Simulation summary

[HSE06 hybrid DFT] KRbSe5 (#8), neutral potassium vacancy, vs. pure elements, 28 atoms/cell (remark: doubtful: it includes the strain energy of another functional's geometry): formation energy = 2.97 eV
[GGA-PBEsol] CuMg2TeO6 (#1), neutral oxygen vacancy (site 1 of 6), vs. pure elements, 30 atoms/cell: formation energy = 2.58 eV
[GGA-PBEsol] Ag9Cu3Sn4 (Pm), neutral H interstitial, 32-atom cell, from the pure elements: formation energy = 0.56 eV
[r2SCAN meta-GGA] Co3IrNb2 (#194), neutral niobium vacancy, vs. pure elements, 36 atoms/cell (remark: doubtful: the cells may be in different spin or electronic states, so their differences needn't come from the stated change): formation energy = 1.22 eV